Computed values

With transition-state theory on r²SCAN+rVV10, we obtain for the reaction [C2H5O]* + MoF6 → F* + [C2H5O]MoF5 at a full inhibitor layer of ethanol (bound by EtOH + OH* → C2H5O* + H2O; 3.4 per nm²), less one molecule per cell, on a-SiO₂ with a surface OH coverage of 4.1 per nm² (1.45 nm² surface unit cell, gas-phase pressure of 10 Pa) (remark: not checked against measurements; one patch of a glass that a learned potential made; the slab has a lower form; with estimated vibrations) a log10 of the net rate per site in s⁻¹ at 250 °C, ignoring competing reactions of -8.0, a log10 of the net rate per site in s⁻¹ at 400 °C, ignoring competing reactions of -6.4 and a log10 of the net rate per site in s⁻¹ at 550 °C, ignoring competing reactions of -5.4. Calculations on the reaction [C6H5N]H* + AlMe3 → [C6H5N]AlMe2* + CH4 (AlMe3 = trimethylaluminium) at a full inhibitor layer of aniline (bound by aniline + OH* → C6H6N* + H2O; 4.5 per nm²), less one molecule per cell, on amorphous Al2O3 with 7.2 OH per nm² (1.11 nm² cell, gas at 10 Pa) with transition-state theory on HSE06-D3(BJ)//r²SCAN+rVV10 (remark: not checked against measurements; one patch of a glass that a learned potential made; the slab has a lower form; with estimated vibrations) yield a log10 of the net rate per site in s⁻¹ at 150 °C, ignoring competing reactions of -2.6, a log10 of the net rate per site in s⁻¹ at 250 °C, ignoring competing reactions of -2.6 and a log10 of the net rate per site in s⁻¹ at 350 °C, ignoring competing reactions of -2.5. With transition-state theory on optB88-vdW//r²SCAN+rVV10, we obtain for the reaction [C4H7O2]* + HfCl4 → Cl* + [C4H7O2]HfCl3* at a full inhibitor layer of butanoic acid (bound by nPrCOOH → C4H7O2* + ½ H2; 6.3 per nm²) on pristine Ru(0001) (1.57 nm² surface unit cell, gas-phase pressure of 10 Pa) (remark: not checked against measurements; from a constrained structure, not a true saddle; the final products' energy is unknown; with estimated vibrations) a log10 of the net rate per site in s⁻¹ at 150 °C, ignoring competing reactions of -46.1, a log10 of the net rate per site in s⁻¹ at 250 °C, ignoring competing reactions of -37.4 and a log10 of the net rate per site in s⁻¹ at 350 °C, ignoring competing reactions of -31.5. Calculations on the reaction [C5H7O2]* + Ru(EtCp)2 → EtCp* + [C5H7O2]Ru(EtCp)* (Ru(EtCp)2 = bis(ethylcyclopentadienyl)ruthenium) at a full inhibitor layer of acetylacetone (enol) (bound by Hacac + OH* → C5H7O2* + H2O; 2.8 per nm²) on model of the native oxide film on cobalt, wurtzite CoO(0001) with bridging OH at a surface density of 5.7 nm⁻² (1.40 nm² surface unit cell, gas-phase pressure of 10 Pa) with transition-state theory on rev-vdW-DF2//r²SCAN+rVV10 (remark: not checked against measurements; a structure isn't fully relaxed; from a constrained structure, not a true saddle; the final products' energy is unknown; this method nearly closes the oxide's gap; with estimated vibrations) yield a log10 of the net rate per site in s⁻¹ at 150 °C, ignoring competing reactions of -63.5, a log10 of the net rate per site in s⁻¹ at 250 °C, ignoring competing reactions of -51.6 and a log10 of the net rate per site in s⁻¹ at 350 °C, ignoring competing reactions of -43.5. Calculations on the reaction Mo(NtBu)2(NMe2)2 → Mo(NtBu)2(NMe2)* + NMe2* (Mo(NtBu)2(NMe2)2 = bis(tert-butylimido)bis(dimethylamido)molybdenum) at a full inhibitor layer of butanethiol (bound by BuSH → C4H9* + S* + ½ H2; 2.7 per nm²) on bare W(110) (1.48 nm² cell, gas at 10 Pa) with transition-state theory on optB88-vdW//r²SCAN+rVV10 (remark: not checked against measurements; an unconfirmed saddle; the inhibitors move aside, over an unknown barrier; the product can fall back, so it assumes a further step that takes 1 s; with estimated vibrations) yield a log10 of the net rate per site in s⁻¹ at 150 °C, ignoring competing reactions of -14.9, a log10 of the net rate per site in s⁻¹ at 250 °C, ignoring competing reactions of -15.9 and a log10 of the net rate per site in s⁻¹ at 350 °C, ignoring competing reactions of -16.4. Calculations on the reaction Mo(NMe2)4 → C8H23MoN4* + H* (by C-H scission; Mo(NMe2)4 = tetrakis(dimethylamido)molybdenum) at a full inhibitor layer of (dimethylamino)trimethylsilane (bound by SiMe3(NMe2) → SiC5H14N* + ½ H2; 2.0 per nm²) on bare Mo(110) (1.54 nm² cell, gas at 10 Pa) with transition-state theory on rev-vdW-DF2//r²SCAN+rVV10 (remark: not checked against measurements; assumes that the H is carried off; with estimated vibrations) yield a log10 of the net rate per site in s⁻¹ at 150 °C, ignoring competing reactions of -14.6, a log10 of the net rate per site in s⁻¹ at 250 °C, ignoring competing reactions of -12.8 and a log10 of the net rate per site in s⁻¹ at 350 °C, ignoring competing reactions of -11.6. Calculations on the reaction HBpin → B(pin)* + H* (HBpin = pinacolborane) on bare TiN(100) (1.16 nm² cell, gas at 10 Pa) with transition-state theory on optB88-vdW//r²SCAN+rVV10 (remark: r2SCAN+rVV10 missed its lab check on sticking probabilities; the product can fall back, so it assumes a further step that takes 1 s; with estimated vibrations) yield a log10 of the net rate per site in s⁻¹ at 150 °C, ignoring competing reactions of -8.3, a log10 of the net rate per site in s⁻¹ at 250 °C, ignoring competing reactions of -6.6, a log10 of the net rate per site in s⁻¹ at 350 °C, ignoring competing reactions of -7.0 and a log10 of the net rate per site in s⁻¹ at 450 °C, ignoring competing reactions of -7.8. Calculations on the reaction Hf(NMe2)4 → HfC8H24N4(H)* (in which the surface's O-H bond parts, with what it took from the surface in brackets; Hf(NMe2)4 = tetrakis(dimethylamido)hafnium) at a full inhibitor layer of methanethiol (bound by MeSH + OH* → CH3S* + H2O; 3.3 per nm²), less one molecule per cell, on amorphous HfO2 with 6.7 OH per nm² (1.19 nm² cell, gas at 10 Pa) with transition-state theory on HSE06-D3(BJ)//r²SCAN+rVV10 (remark: not checked against measurements; one patch of a glass that a learned potential made; the product can fall back, so it assumes a further step that takes 1 s; with estimated vibrations) yield a log10 of the net rate per site in s⁻¹ at 150 °C, ignoring competing reactions of 1.1, a log10 of the net rate per site in s⁻¹ at 250 °C, ignoring competing reactions of -3.1 and a log10 of the net rate per site in s⁻¹ at 350 °C, ignoring competing reactions of -6.0. Calculations on the reaction O-H* + Ru(tmm)(CO)3 → O-Ru(CO)3(tmm·H)* (Ru(tmm)(CO)3 = tricarbonyl(trimethylenemethane)ruthenium) at a full inhibitor layer of butylphosphonic acid (bound by BuPO3H2 + OH* → PC4H10O3* + H2O; 1.4 per nm²) on amorphous WO3 with 4.1 OH per nm² (a model of tungsten's native oxide) (1.46 nm² cell, gas at 10 Pa) with transition-state theory on optB88-vdW//r²SCAN+rVV10 (remark: not checked against measurements; one patch of a glass that a learned potential made; the product can fall back, so it assumes a further step that takes 1 s; with estimated vibrations) yield a log10 of the net rate per site in s⁻¹ at 150 °C, ignoring competing reactions of -1.7, a log10 of the net rate per site in s⁻¹ at 250 °C, ignoring competing reactions of -4.0 and a log10 of the net rate per site in s⁻¹ at 350 °C, ignoring competing reactions of -5.6. Calculations on the reaction MoO2Cl2 → MoO2Cl* + Cl* at a full inhibitor layer of butanethiol (bound by BuSH + OH* → C4H9S* + H2O; 5.2 per nm²), less one molecule per cell, on a-InGaZnO₄ with a surface OH coverage of 6.9 per nm² (1.16 nm² surface unit cell, gas-phase pressure of 10 Pa) with transition-state theory on HSE06-D3(BJ)//r²SCAN+rVV10 (remark: not checked against measurements; from a constrained structure, not a true saddle; one patch of a glass that a learned potential made; the product can fall back, so it assumes a further step that takes 1 s; the slab has a lower form; the top may be a constrained point on the way into the layer; with estimated vibrations) yield a log10 of the net rate per site in s⁻¹ at 250 °C, ignoring competing reactions of -2.0, a log10 of the net rate per site in s⁻¹ at 400 °C, ignoring competing reactions of -4.5 and a log10 of the net rate per site in s⁻¹ at 550 °C, ignoring competing reactions of -6.0. Calculations on the reaction O-H* + Ru(tmm)(CO)3 → O-Ru(CO)3(tmm·H)* (Ru(tmm)(CO)3 = tricarbonyl(trimethylenemethane)ruthenium) at a full inhibitor layer of butanethiol (bound by BuSH + OH* → C4H9S* + H2O; 2.7 per nm²), less one molecule per cell, on a-TiO₂ with a surface OH coverage of 4.1 per nm² (1.46 nm² surface unit cell, gas-phase pressure of 10 Pa) with transition-state theory on optB88-vdW//r²SCAN+rVV10 (remark: not checked against measurements; one patch of a glass that a learned potential made; the product can fall back, so it assumes a further step that takes 1 s; with estimated vibrations) yield a log10 of the net rate per site in s⁻¹ at 150 °C, ignoring competing reactions of -3.3, a log10 of the net rate per site in s⁻¹ at 250 °C, ignoring competing reactions of -4.5 and a log10 of the net rate per site in s⁻¹ at 350 °C, ignoring competing reactions of -6.0. Calculations on the reaction [C2HN3]H* + RuO4 → [C2HN3]ORuO2(OH)* at a full inhibitor layer of 1,2,4-triazole (bound by triazole + NH2* → C2H2N3* + NH3; 3.4 per nm²) on amorphous Si₃N₄, surface groups: 4.3 NH₂/nm² + 4.3 NH/nm² (1.16 nm² surface unit cell, gas-phase pressure of 10 Pa) with transition-state theory on HSE06-D3(BJ)//r²SCAN+rVV10 (remark: not checked against measurements; its edge-sharing tetrahedra may be unusually reactive; one patch of a glass that a learned potential made; the slab has a lower form; with estimated vibrations) yield a log10 of the net rate per site in s⁻¹ at 150 °C, ignoring competing reactions of -7.1, a log10 of the net rate per site in s⁻¹ at 250 °C, ignoring competing reactions of -5.7 and a log10 of the net rate per site in s⁻¹ at 350 °C, ignoring competing reactions of -4.7.